Simulation summary

- Cs3Li2Tl3Br12 [P-4m2]: r2SCAN+rVV10 density 5.16 g/cc, E_compound − E_competing phases 25 meV/atom, cohesive energy per atom 2.84 eV atom⁻¹
- LiCoF4 [P21/c]: r2SCAN+rVV10 net magnetic moment μ 0.00 μB per atom
- GdPt9 [Cmmm]: PBE cell volume per atom 16.5 Å^3/atom
- CaRh3B2 [P6/mmm]: PBEsol αK_T (PBEsol, 300 K) 5.13 MPa/K